First-principles data

At the r2SCAN+U level, Ni2Fe3AlO8 (Imma) shows a cell volume per atom of 10.2 Å3/atom.

At the r2SCAN+rVV10 level, GeSe3 (C2221) shows a cell volume per atom of 28.5 Å3/atom.